According to harmonic transition-state theory on r2SCAN+rVV10//rev-vdW-DF2, the reaction Al(CH3)F* → Al(CH3)* + F* on Mo(111) (remark: the same calculation in rev-vdW-DF2 missed its lab check on barriers) has a log10 of the forward rate constant in s⁻¹ at 200 °C of 6.2, a log10 of the forward rate constant in s⁻¹ at 300 °C of 7.4, a log10 of the forward rate constant in s⁻¹ at 400 °C of 8.3 and a lg(k_rev/s⁻¹) at 300 °C, site-normalised, unit coverages of 10.8.